- CH3CH2OH(ads) → CH3CH2O(ads) + H(ads) on Ir(111) at a F precoverage of 11.6 nm⁻², 1.03 nm² cell: RPBE//rev-vdW-DF2 (remark: any barrier to entering the layer is left out) energy of the transition state relative to the gas-phase reactant 0.61 eV
- B2 LaIn, r2SCAN structure: r²SCAN + spin-orbit coupling (remark: the lattice has imaginary phonons at 295 K in one or more functionals) mean Fermi velocity 6.64 ×10⁵ m/s
- Zr in #194, substitutional V solute on the Zr site at the (0001) deformation fault (I2): DFT (r2SCAN) magnetic moment of V (on the site nearest the fault plane) 2.37 μB, magnetic moment of V (far from the fault) 2.44 μB
- isolated neutral He–Kr diatomic system, lowest electronic state found, head-on collision, by centre-of-mass energy: scalar-relativistic PBE0 (remark: the same calculation in r2SCAN missed its lab check on noble gases' repulsion below 80 eV) distance of closest approach (at 1 eV) 1.986 Å, distance of closest approach (at 3 eV) 1.671 Å, distance of closest approach (at 10 eV) 1.302 Å, distance of closest approach (at 30 eV) 0.945 Å, distance of closest approach (at 100 eV) 0.631 Å, distance of closest approach (at 300 eV) 0.420 Å
- RuAl in #221, cleavage along the (310) plane, cut between atomic planes 0.94 Å apart, with Ru and Al outermost on both sides: DFT (r2SCAN) (remark: r2SCAN probably overstates the clean faces' magnetism) traction (at a rigid opening of 0.15 Å) 17.7 GPa, traction (at a rigid opening of 0.3 Å) 28.5 GPa, traction (at a rigid opening of 0.45 Å) 34.3 GPa, traction (at a rigid opening of 0.6 Å) 35.8 GPa, traction (at a rigid opening of 0.8 Å) 34.7 GPa, traction (at a rigid opening of 1.05 Å) 30.4 GPa
- polar orthorhombic (Pca21) HfO2 with Sr on 6.25% of the cation sites and compensating vacancies on 3.12% of the O sites, stress-free, one quasi-random Hf30Sr2O62 cell: r²SCAN+rVV10 (remark: not checked against measurements) Hill bulk modulus 203 GPa, Hill shear modulus 104 GPa
- vitreous LaAlO3, reaction La-O + H2O → La-OH + H-O of one molecule with one La-O bond, at one 2.5 Å bond picked as typical, with the attacked La bonded to 8 O, and the leaving O to 1 Al and 3 La at angles of 92°, 98° and 104° to the bond: r²SCAN+rVV10 (remark: a learned potential made the glass; the attacked bond doesn't fully break) calculated gap of the cell at Γ (in the product) 4.08 eV
- gaseous SiClBr3⁺, doublet, cation of: tribromochlorosilane: ωB97X-D3(BJ) zero-point energy 0.158 eV, lowest harmonic wavenumber 82 cm-1, highest harmonic wavenumber 685 cm-1